Calculated properties

one Bi atom on a free-standing h-BN monolayer with a four-atom vacancy (one B atom plus its three nearest neighbors removed); r²SCAN+rVV10 (remark: not checked against measurements); activation energy for penetration of the sheet from the site where it lands: 3.18 eV
InGaZnO4 (space group P2/m), Nb on Ga's site, Ga and Zn ordered in rows, charge +2, atom: Zn with 4 O at 1.93 to 2.05 Å, 3.3 Å from the defect; r²SCAN ΔSCF (remark: such values missed their lab check, which had only other elements); EB(Zn 2p) − EB(Zn 2p, perfect crystal): 0.88 eV; Zn 2p initial-state CLS vs. defect-free bulk: 0.93 eV; core-hole screening component of the zinc 2p XPS chemical shift vs. the defect-free crystal: -0.05 eV
octafluorocyclobutane adsorbed on bare Cu2O(111), coverage 0.81 per nm², intact; HSE06-D3//r²SCAN+rVV10 (remark: not checked against measurements; the surface is metastable, as it has a lower form); binding energy to the surface (negative if bound): -0.38 eV
gaseous Si(NCO)3, name: tris(isocyanato)silicon; ωB97X-D3(BJ); zero-point energy: 1.160 eV
the reaction BN* → B* + N* on Si-terminated TaSi2(10-12); RPBE//rev-vdW-DF2; transition-state energy relative to the adsorbed reactant: 0.89 eV
gas-phase dissociative electron attachment e⁻ + Si(NMe2)(OMe) → Si(NMe2) + OCH3⁻; CCSD(T)//ωB97X-D3(BJ) (remark: not checked against measurements); Eth (thermochemical, 0 K): 3.07 eV
gaseous MoHCl2⁻, quintet, anion of: dichlorohydridomolybdenum; ωB97X-D3(BJ); harmonic vibrational frequency of mode 1 of 6 (ascending order): 82 1/cm; harmonic vibrational frequency of mode 2 of 6 (ascending order): 165 1/cm; harmonic vibrational frequency of mode 3 of 6 (ascending order): 285 1/cm; harmonic vibrational frequency of mode 4 of 6 (ascending order): 295 1/cm; harmonic vibrational frequency of mode 5 of 6 (ascending order): 329 1/cm; harmonic vibrational frequency of mode 6 of 6 (ascending order): 1773 1/cm
monoclinic HfO2 (space group P21/c), Sn on Hf's site next to interstitial H, charge -1, C1 symmetry, local vibrational mode: the 2nd highest of 3; r2SCAN meta-GGA; harmonic frequency shift on replacing the defect's hydrogen with deuterium: -381.0 1/cm; H/D wavenumber ratio in the harmonic approximation on deuteration of the defect: 1.387
CH₂CHCHCH* → CHCHCHCH* + H* on Ru(0001); r²SCAN+rVV10//rev-vdW-DF2 (remark: not checked against measurements); reaction energy E_rxn, non-interacting separate adsorbates: -0.52 eV
gas-phase dissociative electron attachment e⁻ + SiH2(NEt2) → SiH2⁻ + NEt2; r²SCAN-D4//ωB97X-D3(BJ) (remark: not checked against measurements); Eth (thermochemical, 0 K): 1.66 eV
SiHI₃* on Si-terminated CoSi₂(111); detailed balance with unit sticking on rev-vdW-DF2 (remark: this method missed its lab check on binding energies); lg(k_des/s⁻¹) at T = 200 °C: 10.9; lg(k_des/s⁻¹) at T = 300 °C: 12.0; lg(k_des/s⁻¹) at T = 400 °C: 12.7
amorphous TiO₂ surface bearing 4.1 OH groups per nm², reaction C5H7O2* + H2 → Hacac + H* at a full inhibitor layer of acetylacetone (enol) (bound by Hacac + OH* → C5H7O2* + H2O; 2.0 per nm²), 1.46 nm² cell, gas at 10 Pa; transition-state theory on rev-vdW-DF2//r²SCAN+rVV10 (remark: r2SCAN+rVV10 missed its lab check on layers' densities and losses; one patch of a glass that a learned potential made; the loss may only thin the layer); log10 of net reaction events per site per second at 150 °C, disregarding competing reactions: -17.0; log10 of net reaction events per site per second at 250 °C, disregarding competing reactions: -12.3; log10 of net reaction events per site per second at 350 °C, disregarding competing reactions: -9.6; log10 of net reaction events per site per second at 450 °C, disregarding competing reactions: -7.7
α-cristobalite SiO₂(101) with 4.9 Q³ silanols/nm², C atom (in C6H17HfN2; bonded to 3 H and C; one of 2 alike) of the adsorbed product of the step O-Hf(NEtMe)3* + H2 → O-HfH(NEtMe)2* + HNEtMe (earlier: Hf(NEtMe)4 binds at O-H and loses NEtMe as HNEtMe), coverage 0.61 per nm²; r²SCAN ΔSCF on r²SCAN+rVV10 geometries (remark: its lab check passed, but had no case like this; the product may have lower forms); C 1s BE (vs. E_vac of the adsorbate-free surface, one-point calibration to experiment): 289.74 eV
the gas-phase dissociative electron attachment e⁻ + InO(OH) → In(OH) + O⁻; r²SCAN-D4//ωB97X-D3(BJ) (remark: not checked against measurements); Eth (thermochemical, 0 K): 1.05 eV
amorphous HfO2 between TiN(001) electrodes, O atom (bonded to 2 Hf at 2.00 Å and 1 Ti at 2.04 Å; 2.9 Å from the defect's centre; 2.0 Å into the amorphous HfO2 from the electrode's outer plane) at O on N's site (in the electrode's outer plane) in a stack; r²SCAN ΔSCF (remark: atoms' shifts narrowly missed their lab check; one small model of the interface; the stack has a lower, rebuilt form; the oxide's binding energies are probably too high); O 1s CEBE (zero at EF, scale calibrated to one measured line): 530.97 eV
gas-phase ion-pair formation e⁻ + Mo(acac) → Mo⁺ + acac⁻ + e⁻, acac: acetylacetonato; PBE0-D3(BJ)//ωB97X-D3(BJ) (remark: not checked against measurements; a ground state's spin is unsure); Eth (thermochemical, 0 K): 7.52 eV
Mo₂N(001) slab (β phase, Mo/N termination) with Mo(HI)(NH)I adsorbed; rev-vdW-DF2 (remark: this method missed its lab check; the program warned about an electronic state; some starts fell apart, so it may be short-lived); formation energy w.r.t. Mo(s) + HI(g) + NH₃(g) + H₂(g): -2.35 eV
gallium monoarsenide (space group F-43m), Sc substituting for Ga at an intrinsic stacking fault (ISF) on (111), charge 0; r²SCAN (VASP); Q_Bader(Sc), site nearest the fault plane: 1.6 e; distance from Sc on the site closest to the fault plane to its nearest As neighbor: 2.598 Å; distance of the Sc atom from its nominal position when occupying the site nearest the fault plane: 0.04 Å; net atomic charge of Sc from Bader analysis, far from the fault: 1.6 e; shortest Sc–As bond length far from the fault: 2.593 Å; off-center displacement of Sc far from the fault: 0.01 Å
H-doped Σ11 (113)[1-10] symmetric tilt grain boundary in fcc Ir, most stable interstitial site, one solute atom per 0.86 nm²; r2SCAN meta-GGA (remark: this method missed its lab check); E_seg vs. interstitial solute in bulk Ir (E_seg < 0: segregation favored): -0.43 eV
polar orthorhombic (Pca21) ZrO2 with Ge on 6.25% of the cation sites, (111) film at 0% biaxial strain, one quasi-random Zr30Ge2O64 cell, uniform polarization reversal with the polar and spacer layers swapping roles; GGA-PBEsol (remark: not checked against measurements); transition-state energy for polarization switching, relative to the initial polar state: 18.2 meV per formula unit; energy of the switched state relative to the initial state, with the dopant sites unchanged: 0.0 meV per formula unit; Ps along c (ΔP/2): 45.1 μC/cm2
RhSi (space group Pnma), 0.2 at.% excess Rh; r²SCAN + dilute-defect thermodynamics (remark: this method missed its lab check on diffusion in compounds); c-axis effective activation energy for diffusion mediated by Si vacancies at 300 °C, E_f + Em: 2.22 eV; Ea,eff for Si_i-mediated diffusion along [001] at 300 °C (formation + migration): 5.02 eV
pseudomorphic aluminum on iridium (111); r²SCAN+rVV10; ε = (a∥ − a0)/a0, with a0 from the film's own fcc (111): -3.9 %
gas-phase ion-pair formation e⁻ + HfCp(OMe) → Hf(OMe)⁺ + Cp⁻ + e⁻; PBE0-D3(BJ)//ωB97X-D3(BJ) (remark: not checked against measurements); Eth (thermochemical, 0 K): 8.69 eV
amorphous In-Zn-O with In:Zn = 1:2, Zn atom (bonded to 4 O; 3.37 Å from the defect) at an O vacancy (charge +2; the missing O was bonded to 2 In and 2 Zn; nearest metals In at 2.2 Å, Zn at 2.3 Å, Zn at 2.4 Å, In at 2.6 Å and Zn at 3.4 Å); r2SCAN meta-GGA (remark: such values missed their lab check; a learned potential made the glass; includes a lasting rearrangement of the glass); ⁶⁷Zn quadrupole coupling constant (C_Q): -15.2 MHz; EFG asymmetry parameter η: 0.85